{"compound": "C7H7NO5", "space_group": "P21/c", "method": "r2SCAN+rVV10", "conduction-band effective mass [mₑ]": 3.60}
{"compound": "In2Ga3", "space_group": "Fdd2", "method": "r2SCAN", "indium electric field gradient (V_zz) [×10²¹ V/m²]": 4.54, "In quadrupolar asymmetry parameter η_Q": 0.72, "In NQCC (absolute value) [MHz]": 84.8, "highest pure quadrupole resonance frequency of indium [MHz]": 13.5}
{"compound": "RbMnScTe3", "space_group": "Cmcm", "method": "r2SCAN+rVV10 shifted to the HSE06 gap", "theoretical absorption onset energy minus bandgap [eV]": 0.15, "photon energy hν at the 10 per micron onset of direct absorption [eV]": 2.29, "optical absorption coefficient for vertical transitions at a wavelength of 589 nm [per μm]": 2.6, "theoretical maximum power conversion efficiency of a 0.5 μm thick solar cell from direct absorption [%]": 20.1}
{"compound": "Sr5Ge2As", "space_group": "I4/mcm", "method": "r2SCAN", "average QTAIM atomic volume of Sr [Å³]": 23.0, "average QTAIM atomic volume of Ge [Å³]": 41.0, "average QTAIM atomic volume of As [Å³]": 51.1}
{"compound": "Ca2Au5Zn12", "space_group": "R-3m", "method": "r2SCAN", "ratio of absorption cross-section to particle volume for a small sphere suspended in water at wavelengths of 400 to 700 nm [μm²/μm³]": 17, "ratio of absorption cross-section to particle volume for a small sphere suspended in water at wavelengths of 700 to 1350 nm [μm²/μm³]": 2.4}
{"compound": "Ba2CaTe3", "space_group": "Fddd", "method": "r2SCAN+rVV10", "formation energy [eV per atom]": -2.02}
{"compound": "Pb4Os6O19", "space_group": "I23", "method": "HSE06", "magnitude of the largest Os magnetic moment within atomic spheres [μ_B]": 0.76}
{"compound": "KMn(SeO4)2", "space_group": "P-1", "method": "r2SCAN", "conduction-band effective mass [mₑ]": 25.00}
{"compound": "FrSnSb", "space_group": "P63mc", "method": "r2SCAN+rVV10", "conduction-band effective mass [mₑ]": 0.17}
{"compound": "Ti2Cu2AuZn2", "space_group": "R-3m", "method": "r2SCAN", "Zn 3d electron count per atom (filled states)": 9.9, "occupied Zn 3d band center relative to the Fermi level [eV]": -7.82}
{"compound": "LaYSc2", "space_group": "Cmmm", "method": "r2SCAN", "density of states at the Fermi level [per eV per atom]": 1.28}
{"compound": "Sr3Os2O10", "space_group": "C2/m", "method": "r2SCAN", "hull distance [meV atom⁻¹]": 0.0, "cohesive energy [eV per atom]": 5.36, "density [g/cm3]": 6.43, "SOC-corrected formation energy [eV per atom]": -2.019}
{"compound": "DyCoSi", "space_group": "Pnma", "method": "r2SCAN", "elastic tensor component C44 [GPa]": 89.5, "elastic tensor component C55 [GPa]": 64.5, "elastic tensor component C66 [GPa]": 87.7}
{"compound": "CaHfIr2", "space_group": "P4/mmm", "method": "r2SCAN", "free-carrier plasma frequency [eV]": 5.41, "rms electron group velocity at E_F [×10⁵ m/s]": 8.48, "ρλ [×10⁻¹⁶ Ω m²]": 14.7, "smallest principal plasma frequency [eV]": 5.02, "maximum plasma frequency [eV]": 6.10, "ρλ product along the best axis [×10⁻¹⁶ Ω m²]": 10.9}
{"compound": "RbCuPS4", "space_group": "I4/mcm", "method": "r2SCAN+rVV10", "average partial charge on rubidium by Bader partitioning [e]": 0.84, "average partial charge on copper by Bader partitioning [e]": 0.72, "average partial charge on phosphorus by Bader partitioning [e]": 1.57, "average partial charge on sulfur by Bader partitioning [e]": -0.78}
{"compound": "GaTiV3Se8", "space_group": "R3m", "method": "r2SCAN shifted to the HSE06 gap", "zero-frequency electronic refractive index": 3.38, "optical permittivity ε_opt": 11.4, "refractive index at 589 nm": 3.54, "Δn (long-wavelength limit)": 0.144, "birefringence at 589 nm": 1.118, "photon energy hν at the 1 per micron onset of direct absorption [eV]": 1.11}